DFT results

DFT-PBEsol gives monoclinic Zr4CN3 (010) [#12] (8.0 Å film) an average nearest-neighbor distance ⟨dNN⟩ of 2.172 Å, an extent of the slab's atomic coordinates along the surface normal of 6.272 Å and a smallest interatomic separation of 2.067 Å.